## Ru₄Co₅Ir₃ (C2)
DFT-HSE06 results
remark: doubtful: it includes the strain energy of another functional's geometry
energy of mixing from RuCo2 and RuIr2 in the Immm structure: -20.32 meV/atom